{"formula": "manganese cobalt iridium silicide (Mn₃Co₂IrSi₆)", "sg": "C2/m", "xc": "r²SCAN-L", "density of states within about 0.4 eV of the Fermi level [states/eV per atom]": 0.373}
{"formula": "Ta-W compound Ta₇W", "sg": "C2/m", "case": "+6.75% shear strain between [010] and [001]", "xc": "DFT (PBEsol)", "density of states within about 0.2 eV of the Fermi level [states/eV per atom]": 1.138, "energy relative to the unstrained cell [meV/atom]": 17.98, "shear stress [GPa]": 4.917}
{"formula": "KScTe2", "sg": "R-3m", "xc": "RPA@r²SCAN", "remark": "doubtful: it includes the strain energy of another functional's geometry", "formation energy [eV/atom]": -1.46}
{"formula": "Mn-Fe-Ga compound MnFe₃Ga₄", "sg": "P4/mmm", "xc": "DFT (PBEsol)", "elastic constant C13 [GPa]": 154.5, "elastic constant C33 [GPa]": 242.2, "elastic constant C44 [GPa]": 127.7, "largest spin moment on one atom [μB]": 2.235, "Poisson's ratio (Hill average)": 0.299, "longitudinal speed of sound in a polycrystal [km/s]": 5.833}
{"formula": "KSmSe2", "sg": "R-3m", "case": "+1% uniaxial strain along [11-20]", "xc": "PET-OMat-S (machine-learned potential)", "energy relative to the unstrained cell [meV/atom]": 0.545, "uniaxial stress, positive in tension [GPa]": 0.578}
{"formula": "Ga4 S1 Se3", "sg": "P6₃mc", "xc": "rev-vdW-DF2", "volume [Å³/atom]": 24.2}
{"formula": "barium nickel silver silicide (Ba₂NiAg₃Si₂)", "sg": "P3m1", "xc": "hybrid DFT (HSE06)", "lowest optical phonon at the zone centre (negative if imaginary) [cm⁻¹]": 36.39}
{"formula": "Bi2 In2 Sb2 Te9", "sg": "C2/m", "xc": "rev-vdW-DF2", "density of states within about 0.4 eV of the Fermi level [states/eV per atom]": 0.259}
{"formula": "chromium vanadium molybdenum nitride (CrV₂MoN₄)", "sg": "P3m1", "case": "P3m1 order with 9% unlike pairs", "xc": "SevenNet-l3i5 (machine-learned potential)", "volume [Å³/atom]": 9.1}
{"formula": "MnAg3", "sg": "Pm-3m", "xc": "BLYP", "remark": "not the ground state", "volume [Å³/atom]": 18.6}
{"formula": "Ga2 In2 Se3 Te3", "sg": "P2/m", "xc": "DFT (r2SCAN)", "density of states within about 0.2 eV of the Fermi level [states/eV per atom]": 0.244}
{"formula": "Au1 Br3 Cl1 Ga1", "sg": "P1", "xc": "DFT (PBEsol)", "remark": "doubtful", "density [g/cm³]": 4.428, "mean distance to the nearest neighbour [Å]": 2.305, "lattice constant a [Å]": 6.050}
{"formula": "SrMg2Au2Al2", "sg": "R-3m", "xc": "rMS-RPBEl", "calculated band gap [eV]": 0.00}
{"formula": "indium gallium scandium nitride (In₅Ga₂ScN₈)", "sg": "P3m1", "xc": "MACE-MPA-0 (machine-learned potential)", "lowest optical phonon at the zone centre (negative if imaginary) [cm⁻¹]": 36.86}
{"formula": "rubidium rhodium sulfide (RbRhS₂)", "sg": "R-3m", "xc": "DFT (PBEsol)", "lattice constant a [Å]": 3.697, "lattice constant c [Å]": 20.68, "density [g/cm³]": 5.140, "mean distance to the nearest neighbour [Å]": 2.592}
{"formula": "iridium tin telluride (IrSnTe₄)", "sg": "C2", "xc": "PET-MAD-S 1.6 (machine-learned potential)", "formation energy [eV/atom]": -0.24}
{"formula": "1T-HfS₂", "sg": "P-3m1", "case": "+2% uniaxial strain along [0001]", "xc": "DFT (LDA)", "hole mass (harmonic mean over directions) [m_e]": 0.339}
{"formula": "hafnium titanium oxide (Hf₂TiO)", "sg": "Cc", "xc": "DFT (PBEsol)", "formation energy [eV/atom]": -1.41}
{"formula": "rubidium silver carbide (RbAgC₂)", "sg": "P4₂/mmc", "xc": "PET-OMAD-S (machine-learned potential)", "volume [Å³/atom]": 26.6}
{"formula": "cesium sodium zinc sulfide (CsNaZnS₂)", "sg": "C2/c", "case": "-1.5% uniaxial strain along [100]", "xc": "DFT (PBEsol)", "calculated smallest direct gap [eV]": 2.451}
{"formula": "Er-Li-Au compound ErLi₂Au₃", "sg": "P4/mmm", "case": "on the lattice of LaLi2Au3", "xc": "HSEsol", "remark": "doubtful: the run may have ended in a false, metastable or unconverged electronic or spin state", "magnetic moment [μB/atom]": 0.39}
{"formula": "lanthanum lutetium oxide (LaLuO₃)", "sg": "P3m1", "case": "-0.75% uniaxial strain along [11-20]", "xc": "DFT (PBEsol)", "mean transverse strain [%]": 0.383}
{"formula": "In2Ga3P4Sb", "sg": "Cm", "xc": "hybrid DFT (HSE06)", "calculated band gap [eV]": 1.46}
{"formula": "C₇H₁₀O₅", "sg": "P1", "case": "at 4 GPa", "xc": "PBEsol+D3(BJ)", "calculated band gap [eV]": 4.46}
{"formula": "bromoform (CHBr3)", "sg": "P63", "case": "at 1.5 GPa", "xc": "DFT (LDA)", "calculated band gap [eV]": 3.36}
{"formula": "Ga5Al3Sb8", "sg": "R3m", "xc": "DFT (PBEsol)", "volume [Å³/atom]": 28.9}
{"formula": "tantalum titanium molybdenum silicide (Ta₂TiMoSi₄)", "sg": "Pmm2", "xc": "DFT (PBEsol)", "density of states within about 0.2 eV of the Fermi level [states/eV per atom]": 0.427}
{"formula": "titanium tin sulfide (TiSn₃S₈)", "sg": "R-3m", "case": "-1% biaxial strain in the (11-20) plane", "xc": "DFT (PBEsol)", "calculated smallest direct gap [eV]": 0.412}
{"formula": "indium telluride (InTe₂)", "sg": "P-3m1", "case": "-0.5% biaxial strain in the (10-10) plane", "xc": "HSEsol", "calculated band gap [eV]": 0.00}
{"formula": "barium calcium selenide (Ba₂CaSe₃)", "sg": "P-3m1", "xc": "DFT (PBEsol)", "bulk modulus [GPa]": 43}
{"formula": "Ti-Fe-Ag compound Ti₃Fe₂Ag", "sg": "P4/mmm", "xc": "DFT (PBEsol)", "lowest optical phonon at the zone centre (negative if imaginary) [cm⁻¹]": 75.23}
{"formula": "Ti-Pt-Ni-Al compound Ti₄PtNiAl₆", "sg": "Imm2", "xc": "MACE-MPA-0 (machine-learned potential)", "bulk modulus [GPa]": 139}